Simulation summary

With DFT (r2SCAN), we obtain for W at the Σ19 (331)[1-10] symmetric tilt grain boundary in fcc Cu (one solute atom per 1.11 nm²) (remark: this method missed its lab check) an impurity segregation energy from substitutional solution in bulk copper, energetically most favourable site (negative if bound) of -0.38 eV.